DFT results

Within DFT (PBEsol), HfO2 (C2/m) is found to have a lowest ω_opt(Γ) (< 0 if imaginary) of 121.5 1/cm, a mean electronic dielectric constant ε∞ of 4.026 and a directionally averaged long-wavelength refractive index of 2.007. Experiment gives HfO2 (phase not stated) an electronic permittivity of 4 (from refractive index squared) and a refractive index of 1.95 (infrared).
Within DFT (PBEsol), Ge2Sn4SiC (Amm2) is found to have a lowest ω_opt(Γ) (< 0 if imaginary) of 38.20 1/cm.
Hg2Zn3S2Te3 (R3m) (under biaxial strain of -1% in the (10-10) plane) was studied in Stillinger-Weber (force field), where its lowest ω_opt(Γ) (< 0 if imaginary) equals 29.44 1/cm.
NaLaBi2O6 (R3) was studied in SevenNet-0 (machine-learned potential), where its lowest ω_opt(Γ) (< 0 if imaginary) equals 94.83 1/cm.
Within AM05, RuCoGaGe (F-43m) is found to have a lowest ω_opt(Γ) (< 0 if imaginary) of 190.1 1/cm.
Sr3Zn3BiAs2H3 (R3) was studied in DFT (PBEsol), where its lowest ω_opt(Γ) (< 0 if imaginary) equals 68.65 1/cm.
Within DFT (PBEsol), MAX-phase Zr2InN (+1.5% strain applied along the [0001] axis) is found to have a lowest ω_opt(Γ) (< 0 if imaginary) of 63.53 1/cm.
Within r2SCAN meta-GGA, LaCo2SiGe (I4mm) is found to have a lowest ω_opt(Γ) (< 0 if imaginary) of 141.9 1/cm.